cobaltous chloride (CoCl2) in Cm, monoclinic by r²SCAN+rVV10 -> exchange splitting of the conduction band minimum 0.23 eV
NaPtGe in I-42m by r2SCAN meta-GGA -> magnetization M 0.00 μB per atom